DFT results

1. Fe₂AlV [Cmmm, #65]: DFT (PBEsol) volume 11 A^3/atom
2. ReMoS₃Te [P3m1, #156]: r2SCAN+D3(BJ) volume 19 A^3/atom
3. Mg₄TaPN₆ [Cm, #8]: optPBE-vdW volume 12 A^3/atom
4. IrRu [Pmma, #51]: PET-OMAD-S (machine-learned potential) volume 14 A^3/atom